Computed values

Compound	Space group	System	Method	Remark	Theoretical largest energy gap near the Fermi level [eV]	Theoretical energy of the lowest unoccupied state relative to the highest occupied state [eV]	net spin magnetic moment per cell [μ_B]	Maximum local spin moment [μ_B]
ZrTeS4	Pmn21, #31	bromine atom occupying a sulfur lattice site (Br_S) (site 1 of 4), substitution level 1/16	B3PW91	doubtful: the moment doesn't fit the electron count, so bands are partly filled on this k-mesh	1.030	0.000	0.500	0.163